With DFT-r2SCAN, we obtain for Ba2SnTiO6 (barium tin titanium oxide) (space group P4/mmm) (at 4 GPa) a volume change of -2.222 %.
With DFT-PBEsol, we obtain for Zr5CN4 (space group R-3m) (at 4 GPa) a volume change of -1.474 %.
With DFT-PBE, we obtain for MgCuZn4O6 (magnesium copper zinc oxide) (space group P3m1) (at 2 GPa) a volume change of -1.512 %.
With r2SCAN+D3(BJ), we obtain for Sb2PI (space group P3m1) (at 4.5 GPa) a volume change of -9.094 %.
With DFT-r2SCAN, we obtain for In4GaAsSb4 (space group R-3m) (at 0.5 GPa) a volume change of -0.794 %.
Calculations on ordered Hf0.5Ti0.5O2 (space group I-4m2) (at 5 GPa) with DFT-PBEsol yield a volume change of -2.526 %.
With rev-vdW-DF2, we obtain for GeSn2C3 (space group P3m1) (at 8 GPa) a volume change of -8.507 %.
Calculations on In2PN (space group P3m1) (at 1 GPa) with DFT-PBE yield a volume change of -1.259 %.
With DFT-PBEsol, we obtain for SrCo2ZrO6 (strontium cobalt zirconium oxide) (space group P4/mmm) (at 3 GPa) a volume change of -1.316 %.
With DFT-PBE, we obtain for Al2PBr (space group R-3m) (at 2 GPa) a volume change of -3.811 %.
Calculations on Sc2InHf2N5 (space group R-3m) (at 3 GPa) with DFT-PBE yield a volume change of -2.018 %.
Calculations on Li2NbBiSe6 (lithium niobium bismuth selenide) (space group R-3) (at 1.5 GPa) with DFT-PBEsol yield a volume change of -3.656 %.
Calculations on AlB5P6 (space group P-62m) (at 4 GPa) with PBE+D3(BJ) yield a volume change of -9.360 %.
With DFT-PBE, we obtain for Cu6SeS5 (space group P3m1) (at 1.5 GPa) a volume change of -1.885 %.
Calculations on Ni2In3 (space group P-3m1) (at 8 GPa) with DFT-PBEsol yield a volume change of -6.003 %.
With DFT-r2SCAN, we obtain for Pb2HfSnO6 (space group P4/mmm) (at 15 GPa) a volume change of -6.913 %.